aqueous conversion of [Mn(C2H7NO)(H2O)4]²⁺ (octahedral, sextet, ligand bound by 1 alcohol OH and 1 amine N, protonated at coordinated alcohol O) to [Mn(C2H7NO)(H2O)5]²⁺ (octahedral, sextet, ligand bound by 1 amine N, protonated at alcohol O), balanced by liquid water; ligand, in any protonation state: ethanolamine
functional: PBE0-D3(BJ)/SMD//B3LYP-D4 with no outer waters
remark: not checked against measurements
change in standard Gibbs free energy at 25 °C: 14.4 kJ/mol

the aqueous conversion of [Cr(HO2)3(H2O)3] (octahedral, quartet, ligand bound by 3 O, protonated at O ×3) to [Cr(HO2)3(H2O)2] (octahedral, quartet, ligand bound by 3 O and 1 OH, protonated at O ×2 and coordinated O), balanced by liquid water; ligand, in any protonation state: peroxide
functional: r²SCAN-D4/SMD//B3LYP-D4 with no outer waters
remark: not checked against measurements
change in standard Gibbs free energy at 25 °C: 17.9 kJ/mol

aqueous conversion of [Cu(N2H4)(H2O)5]²⁺ (octahedral, doublet, ligand bound by 1 amine N) to [Cu(N2H4)(H2O)4]²⁺ (square pyramidal, doublet, ligand bound by 1 amine N), balanced by liquid water; ligand, in any protonation state: hydrazine
functional: PBE0-D3(BJ)/SMD//B3LYP-D4 with no outer waters
remark: not checked against measurements
change in standard Gibbs free energy at 25 °C: 0.3 kJ/mol

the aqueous conversion of [RuO(HO2)(O2)(OH)(H2O)2] (octahedral, triplet, ligand bound by 2 O, protonated at O) to [RuO(HO2)(O2)(OH)(H2O)] (trigonal bipyramidal, triplet, ligand bound by 2 O, protonated at O), balanced by liquid water; ligand, in any protonation state: peroxide
functional: ωB97M-V/SMD//B3LYP-D4 with 12 explicit outer waters and a learned potential's vibrations
remark: not checked against measurements; unsure by about 10 kJ/mol; a ligand is largely a radical, so the oxidation state is only formal
change in standard Gibbs free energy at 25 °C: 4.0 kJ/mol

aqueous conversion of [B(C2H3O2)(OH)2] (trigonal planar, singlet, ligand bound by 1 carboxyl O) to [B(C2H3O2)(OH)2(H2O)] (tetrahedral, singlet, ligand bound by 1 carboxyl O), balanced by liquid water; ligand, in any protonation state: acetate
functional: r²SCAN-D4/SMD//B3LYP-D4 with no outer waters
remark: not checked against measurements
change in standard Gibbs free energy at 25 °C: 23.8 kJ/mol

aqueous conversion of [In(NH3)(OH)(H2O)4]²⁺ (octahedral, singlet) to [In(NH3)(OH)(H2O)5]²⁺ (pentagonal bipyramidal, singlet), balanced by liquid water
functional: PBE0-D3(BJ)/SMD//B3LYP-D4 with no outer waters
remark: not checked against measurements
change in standard Gibbs free energy at 25 °C: 16.7 kJ/mol

aqueous conversion of [SrCl(OH)(H2O)5] (distorted pentagonal bipyramidal, singlet) to [SrCl(OH)(H2O)4] (octahedral, singlet), balanced by liquid water
functional: LC-ωPBE-D3(BJ)/SMD//B3LYP-D4 with no outer waters
remark: not checked against measurements
change in standard Gibbs free energy at 25 °C: -4.8 kJ/mol

the aqueous conversion of [Y(OH)2(H2O)5]⁺ (capped octahedral, singlet) to [Y(OH)2(H2O)6]⁺ (dodecahedral, singlet), balanced by liquid water
functional: ωB97M-V/SMD//B3LYP-D4 with 12 explicit outer waters and a learned potential's vibrations
remark: not checked against measurements; unsure by about 10 kJ/mol
change in standard Gibbs free energy at 25 °C: 1.0 kJ/mol